Computed values

At the r²SCAN level, HfZr2Rh6Ga3 (Immm) (at 5 GPa) shows a distance from gallium to the furthest atom in its first coordination sphere of 2.961 Å and a ΔV/V0 of -2.347 %.
At the r²SCAN level, InGa₃As₂Sb₂ (Amm2, No. 38) (2 GPa) shows a distance from gallium to the furthest atom in its first coordination sphere of 2.616 Å and a ΔV/V0 of -3.199 %.
At the r²SCAN level, TiGaSi (Cmcm, No. 63) (3 GPa) shows a distance from gallium to the furthest atom in its first coordination sphere of 3.127 Å and a ΔV/V0 of -2.287 %.
According to r²SCAN, Ga₃NAs₂ (I4̄m2, No. 119) (ε_biax = +1.5% in the (001) plane) (remark: doubtful: the result may have an error that comes from the set-up or the analysis) has a distance from gallium to the furthest atom in its first coordination sphere of 2.401 Å.